First-principles data

compound & functional & remark & result \\
\hline
one H₂ molecule on free-standing nanoporous graphene (one C6 ring removed, 6 pore-edge C atoms replaced by N) & transition-state theory on RPBE-D3(0) on r2SCAN+rVV10 geometries & not checked against measurements; the molecule can also react with the sheet; rough, by a factor of ten or more; no tunnelling & log10 of the through-sheet barrier-crossing rate (s⁻¹ per pore, from the gas phase at 1 bar, 25 °C) 4.3; log10 of the through-sheet barrier-crossing rate (s⁻¹ per pore, from the gas phase at 1 bar, 400 °C) 6.3 \\
one NO molecule on free-standing nanoporous monolayer h-BN (one six-atom ring removed, 6 rim atoms each terminated by one H) & transition-state theory on r2SCAN+rVV10 & not checked against measurements; the molecule can also react with the sheet; rough, by a factor of ten or more; no tunnelling & log10 of the through-sheet barrier-crossing rate (s⁻¹ per pore, from the gas phase at 1 bar, 25 °C) -14.3; log₁₀ of the preexponential factor A in s⁻¹ for crossing the membrane, per opening, from gas at 25 °C and 1 bar 4.5; log10 of the through-sheet barrier-crossing rate (s⁻¹ per pore, from the gas phase at 1 bar, 400 °C) -3.3; log₁₀ of the preexponential factor A in s⁻¹ for crossing the membrane, per opening, from gas at 400 °C and 1 bar 5.0 \\